Computed values

## CuAlAs2 in P-421m
r²SCANh results
static permittivity: 14.0